{"compound": "orthorhombic ordered Sn0.5Si0.125Ge0.375", "space_group": "Pmm2, No. 25", "system": "neutral V_{Sn} defect (site 4 of 4), 32-atom supercell, referenced to the pure elements", "method": "r2SCAN", "energy of formation [eV]": 0.80}
{"compound": "trigonal AgInZn", "space_group": "P3m1, No. 156", "system": "neutral V_{Ag} defect, 27-atom supercell, referenced to the pure elements", "method": "r2SCAN", "energy of formation [eV]": 0.47}
{"compound": "rhombohedral AlAs7Ga5In", "space_group": "R3m, No. 160", "system": "neutral V_{As} defect (site 1 of 7), 42-atom supercell, referenced to the pure elements", "method": "r2SCAN", "remark": "doubtful: the cells may differ in a second way, such as a distortion that only some of them made, so their differences needn't come from the stated change", "energy of formation [eV]": 3.69}
{"compound": "V4Cr", "space_group": "R-3m", "system": "neutral V vacancy (14-fold site), 35-atom cell, V-rich", "method": "r2SCAN+rVV10", "energy of formation [eV]": 3.61}
{"compound": "tetragonal Ba4BiP", "space_group": "P4/mmm, No. 123", "system": "neutral V_{Ba} defect, 24-atom supercell, referenced to the pure elements", "method": "r2SCAN+rVV10", "energy of formation [eV]": 0.97}
{"compound": "tetragonal Br7Mn2Rb3", "space_group": "I4/mmm, No. 139", "system": "neutral V_{Br} defect (site 1 of 3), 24-atom supercell, referenced to the pure elements", "method": "HSE06", "remark": "not the ground state; doubtful: it includes the strain energy of another functional's geometry", "energy of formation [eV]": 3.74}
{"compound": "LuScCu2O2Se2", "space_group": "P4mm", "system": "neutral Lu vacancy, 32-atom cell, from the pure elements", "method": "r2SCAN", "remark": "doubtful: it includes the strain energy of another functional's geometry", "energy of formation [eV]": 7.90}
{"compound": "monoclinic RuSiZr", "space_group": "Cc, No. 9", "system": "neutral V_{Si} defect (next to 3 Ru and 6 Zr), 36-atom supercell, referenced to the pure elements", "method": "optB88-vdW", "remark": "doubtful: it includes the strain energy of another functional's geometry", "energy of formation [eV]": 3.36}
{"compound": "monoclinic GeO8Ti2Zr", "space_group": "Cm, No. 8", "system": "neutral V_{O} defect (site 3 of 8), 36-atom supercell, referenced to the pure elements", "method": "MACE-MPA-0 (machine-learned potential)", "energy of formation [eV]": 4.92}
{"compound": "triclinic AgCl6Li2Mn", "space_group": "P1, No. 1", "system": "neutral Mn_{Li} defect (site 2 of 2), 30-atom supercell, referenced to the pure elements", "method": "r2SCAN+rVV10", "remark": "doubtful: it includes the strain energy of another functional's geometry", "energy of formation [eV]": -0.02}
{"compound": "Ba2AlNbO6", "space_group": "P4/mmm", "system": "neutral Nb vacancy, 40-atom cell, from the pure elements", "method": "MACE-MPA-0 (machine-learned potential)", "energy of formation [eV]": 12.48}
{"compound": "trigonal CdMgSe3Zn", "space_group": "P3m1, No. 156", "system": "neutral V_{Mg} defect, 54-atom supercell, referenced to the pure elements", "method": "r2SCAN", "energy of formation [eV]": 5.26}
{"compound": "rhombohedral AgAu2Ca4Pd", "space_group": "R-3m, No. 166", "system": "neutral V_{Pd} defect, 32-atom supercell, referenced to the pure elements", "method": "r2SCAN", "energy of formation [eV]": 1.24}
{"compound": "trigonal CdSeTe5Zn5", "space_group": "P3m1, No. 156", "system": "neutral Se_{Te} defect (site 3 of 5), 36-atom supercell, referenced to the pure elements", "method": "SevenNet-0 (machine-learned potential)", "energy of formation [eV]": -0.31}
{"compound": "tetragonal ordered In0.4Ga0.6P", "space_group": "I-4m2, No. 119", "system": "neutral V_{In} defect, 30-atom supercell, referenced to the pure elements", "method": "vdW-DF3-opt1", "remark": "doubtful: it includes the strain energy of another functional's geometry", "energy of formation [eV]": 3.62}
{"compound": "triclinic S3Se7Sn3Zr2", "space_group": "P1, No. 1", "system": "neutral V_{Se} defect (site 4 of 7), 30-atom supercell, referenced to the pure elements", "method": "HSE06+D3(BJ)", "remark": "doubtful: it includes the strain energy of another functional's geometry", "energy of formation [eV]": 1.41}
{"compound": "monoclinic ClF2GeK", "space_group": "P2_1/m, No. 11", "system": "neutral V_{F} defect, 40-atom supercell, referenced to the pure elements", "method": "r2SCAN", "energy of formation [eV]": 4.99}
{"compound": "monoclinic Ag2Cr3S8Ta", "space_group": "P2/m, No. 10", "system": "neutral V_{Cr} defect (site 1 of 2), 28-atom supercell, referenced to the pure elements", "method": "BLYP", "remark": "not the ground state; doubtful: it includes the strain energy of another functional's geometry", "energy of formation [eV]": 3.10}
{"compound": "Mo3S3Se2Te", "space_group": "P1", "system": "neutral Mo vacancy (next to 2 S, 2 Se and 2 Te), 36-atom cell, from the pure elements", "method": "rVV10", "remark": "doubtful: it relaxed to a cell whose proportions differ from the given one's by over 8%", "energy of formation [eV]": 4.48}
{"compound": "trigonal AuSn2Zr6", "space_group": "P31m, No. 157", "system": "neutral V_{Zr} defect (13-fold site), 27-atom supercell, referenced to the pure elements", "method": "HSE06", "remark": "doubtful: it includes the strain energy of another functional's geometry", "energy of formation [eV]": 3.39}
{"compound": "tetragonal AgMg4Y5", "space_group": "P4/mmm, No. 123", "system": "neutral V_{Y} defect (site 2 of 3), 40-atom supercell, referenced to the pure elements", "method": "r2SCAN+D3(BJ)-ATM", "energy of formation [eV]": 1.98}
{"compound": "trigonal Mo3Nb2W4", "space_group": "P-3m1, No. 164", "system": "neutral Nb_{Mo} defect (next to 8 W), 36-atom supercell, referenced to the pure elements", "method": "PBEsol", "energy of formation [eV]": -0.08}
{"compound": "tetragonal CuLaPdSb2", "space_group": "P4/nmm, No. 129", "system": "neutral B_{i} defect, 40-atom supercell, referenced to the pure elements", "method": "r2SCAN", "energy of formation [eV]": 2.23}
{"compound": "monoclinic AlIn2P3", "space_group": "Pm, No. 6", "system": "neutral P_{Al} defect (site 2 of 2), 24-atom supercell, referenced to the pure elements", "method": "r2SCAN", "energy of formation [eV]": 3.35}